Simulation summary

We ran an independent-particle absorption spectrum (r2SCAN+rVV10, shifted to HSE06's gap) on Cu2GeS2Se in Cc and found that its calculated energy of the absorption threshold above the fundamental gap is 0.04 eV, its birefringence at 589 nm is 0.302 and its RI at 589 nm is 3.71.

We ran an independent-particle absorption spectrum (r2SCAN, shifted to HSE06's gap) on BeCd4S5 in I-4 (gap: HSE06, wavelength: 589, thickness: 30) and found that its calculated energy of the absorption threshold above the fundamental gap is 0.03 eV, its RI at 589 nm is 2.43 and its birefringence at 589 nm is 0.009.